Simulation summary

| crystal | symmetry | theory | result |
|---|---|---|---|
| Cu2SiSe3 | #9 | the study of doping limits (r²SCAN, against HSE06's band edges) | p-type Fermi level limit above E_v -0.57 eV; n-type doping limit (E_CBM − E_F) 0.73 eV |
| Mg5Al2Te8 | I-4m2 | the study of doping limits (r²SCAN+rVV10, against HSE06's band edges) | p-type Fermi level limit above E_v 0.73 eV; n-type doping limit (E_CBM − E_F) 0.45 eV; lower of the n-type and p-type doping limits 0.45 eV |
| In2SeS | #160 | the study of doping limits (r²SCAN+rVV10, against HSE06's band edges) | p-type Fermi level limit above E_v -0.12 eV; n-type doping limit (E_CBM − E_F) -0.66 eV |
| CaCdO2 | P4/mmm | the study of doping limits (r²SCAN, against HSE06's band edges) | p-type Fermi level limit above E_v 0.12 eV; n-type doping limit (E_CBM − E_F) -1.10 eV |
| NaNbTe2 | #194 | the study of doping limits (r²SCAN+rVV10, against HSE06's band edges) | p-type Fermi level limit above E_v -1.00 eV; n-type doping limit (E_CBM − E_F) 0.96 eV |
| BaCaAgIO6 | #7 | the study of doping limits (r²SCAN, against HSE06's band edges) | p-type Fermi level limit above E_v 1.07 eV |
| Cu5Sc3In2O10 | #12 | the study of doping limits (r²SCAN, against HSE06's band edges) | p-type Fermi level limit above E_v -0.35 eV; n-type doping limit (E_CBM − E_F) 1.52 eV |
| CdZnGe2O6 | #15 | the study of doping limits (r²SCAN, against HSE06's band edges) | p-type Fermi level limit above E_v 1.75 eV; n-type doping limit (E_CBM − E_F) -0.80 eV |